Computed values

| crystal | system | functional | remark | result |
|---|---|---|---|---|
| ZrO2, tetragonal, S.G. P42/nmc, cation sites 6.25% Sc and 3.12% Mo | fully relaxed, single Zr29Sc2MoO64 SQS | r²SCAN+rVV10 | - | mean Born effective charge of Sc 4.08 e; mean Born effective charge of Zr 5.46 e; mean Born effective charge of Mo 5.89 e; mean Born effective charge of O -2.69 e |
| bare TiN(100) | MoCl5 adsorbed on a full inhibitor layer of hexafluoroacetylacetone (enol) (bound by Hhfac → C5HO2F6* + ½ H2; 2.8 per nm²), 1.78 nm² cell, gas at 10 Pa | transition-state theory on rev-vdW-DF2//r²SCAN+rVV10 | not checked against measurements; the adsorbed precursor is ionized, so this holds only at about one per cell; with estimated vibrations | log10 of the equilibrium fractional coverage by the intact molecule, ignoring reactions (400 °C) -9.3 |
| bare Ru(0001) slab | O atom (bonded to C and Si, and to Ru of the surface) of intact adsorbed SiMe3(OEt), surface coverage 0.99 nm⁻² | r²SCAN+rVV10 | at best metastable, as a reacted form is lower | bond length O-C 1.44 Å; bond length O-Si 1.69 Å; bond length O-Ru (to the surface) 2.36 Å; height above the adsorbate-free surface's top heavy atom 2.4 Å |
| the aqueous cleavage of the Sc-N bond of Sc(OH)2(H2O)-NHSc(OH)2(H2O) (a cluster model of ScN) by F⁻ | 3 further explicit waters, etchant at 1 mol/L, a path on which the metal first binds the new group | ωB97M-V/C-PCM//B3LYP-D4 | this method missed its lab check; the metal has fewer neighbors than in many solids, so may react far more easily than its film; the metal may hold too few waters; ωB97M-V's barriers on metals are below measured ones; forms with a further bridge, which can be much lower, were left out | Gibbs energy barrier at 25 °C (largest rise from the reactants or any minimum reached first) 53.6 kJ/mol; log10 of the Eyring rate per bond in s⁻¹ (25 °C, 1 mol/L of etchant) 3.4 |
| OH/H-terminated Si(100)-(2×1) (one of each per dimer, all OH on the same side of the dimer row) | surface Si atom (bonded to 3 Si, and to Si of the adsorbate; 1.5 Å below the adsorbate-free surface's top heavy atom) beside reacted Si2H6 (split into SiH3 (on Si) and H4OSi (with OH from the slab, with no bond to the surface)), surface coverage 0.85 nm⁻² | r²SCAN ΔSCF on r²SCAN+rVV10 geometries | its lab check passed, but had no case like this; other products may be lower | core-level Si 2p3/2 binding energy (from the vacuum level of the adsorbate-free surface, calibrated to one measured line) 103.71 eV; core-level Si 2p3/2 binding-energy shift (relative to the substrate's own line) 0.14 eV; initial-state part of the Si 2p3/2 shift (relative to the substrate's own line) 0.01 eV; final-state (screening) part of the Si 2p3/2 shift (relative to the substrate's own line) 0.13 eV |
| BCl3 adsorbate on the clean (111) surface of iridium | molecularly adsorbed at 0.98 per nm² | r²SCAN+rVV10 | at best metastable, as a reacted form is lower in r2SCAN+rVV10 | deformation energy of the surface 0.19 eV; deformation energy of the adsorbate 2.44 eV; interaction energy of the deformed adsorbate and surface -4.00 eV; nonlocal dispersion term of the adsorption energy -0.56 eV; zero-point energy change on adsorption -0.01 eV; highest harmonic wavenumber of the adsorbate 784 cm-1 |
| Mo(NH2)(HF)F5 adsorbed on the Mo/N-terminated (001) surface of β-Mo2N | - | rev-vdW-DF2 | some starts fell apart, so it may be short-lived | shortest bond from adsorbate F to surface Mo 2.08 Å; shortest bond from adsorbate N to surface Mo 2.18 Å; longest Mo-F bond length within the adsorbate 2.49 Å; Mo-N bond length within the adsorbate 2.09 Å |
| neutral P atom interacting with a neutral Bi atom in vacuum | Φ = V/V_C, with V_C the bare-nucleus Coulomb repulsion, lowest electronic state found | scalar-relativistic r²SCAN | not checked against measurements; lacks spin-orbit coupling, which matters here | screening function (1.6 Å apart) 0.000954; screening function (1.8 Å apart) 0.000190; screening function (2 Å apart) -0.000203; screening function (2.2 Å apart) -0.000364 |